transition-state theory on rev-vdW-DF2//r2SCAN+rVV10 (no better than guessing on published processes) run on pristine Ru(0001) against a methylated amorphous SiO2 model of SiOCH bearing 2.8 Si-CH3 and 1.4 OH groups per nm², initial uptake of (1-ethyl-1,4-cyclohexadiene)(ethylbenzene)ruthenium after the inhibitor (dimethylamino)trimethylsilane (100 Pa; a full layer wherever it stays), precursor pressure at the surface 10 Pa (remark: this method missed its lab check on sticking probabilities; first steps on ideal surfaces, not a film's selectivity; one patch of a glass that a learned potential made; the slab may have a lower form; this approach missed its lab check on selectivity; uptake on Ru(0001) is rough; uptake on SiOCH may be too low) finished: decadic logarithm of the uptake rate ratio r(Ru(0001))/r(SiOCH) at 150 °C = -7.4, decadic logarithm of the uptake rate ratio r(Ru(0001))/r(SiOCH) at 250 °C = -4.6